- Be2CdS3 (#9), in the unit cell of MgBe2S3: DFT (r2SCAN) calculated band gap 3.43 eV
- In3PtPd2Ta3 (#189): hybrid DFT (HSE06) calculated band gap 0.00 eV
- SnHf2S4Se2 (#164): revPBE0 calculated band gap 1.90 eV
- Ba4CaO5 (I4/m): B1WC calculated band gap 3.44 eV
- In2Al2NAs3 (Pmm2), on the lattice of In2Al2NP3: WC calculated band gap 0.00 eV
- Hf2ZrTiO8 (C2/m), +1.5% biaxial strain in the (001) plane, other dimensions held: hybrid DFT (HSE06) calculated band gap 4.05 eV
- NbRh2 (Fd-3m), on the lattice of NbCo2: DFT-PBEsol calculated band gap 0.00 eV
- C12H12S4 (P21/c), at 3 GPa: DD-RSH-CAM calculated band gap 2.77 eV
- W3VSe8 (#25), under biaxial strain of -1.5% in the (010) plane, other dimensions fixed: HSE06+D3(BJ) calculated band gap 0.00 eV
- VCsCl6 (#166): evGW@r2SCAN calculated band gap 4.27 eV
- chalcopyrite AlCuSe2, under biaxial strain of +3% in the (100) plane, other dimensions fixed: hybrid DFT (HSE06) calculated band gap 2.05 eV [measured: unstrained AlCuSe2 (I-42d): band gap 2.67 eV (direct)]
- Pb4Sn4S2Te5Se (P2/m): LC-ωPBE (remark: doubtful) calculated band gap 3.75 eV
- Cu6Ir (#166), uniaxial strain ∥ [0001]: +1%, transverse dimensions constant: DFT-PBEsol calculated band gap 0.00 eV
- PtLaAs (#109): WC calculated band gap 0.00 eV
- TeAsBr (#11): DFT (LDA) calculated band gap 0.67 eV
- MoV2O8 (#35), uniaxial strain ∥ [100]: +1.5%, transverse dimensions constant: GW (G0W0 from r2SCAN) calculated band gap 2.00 eV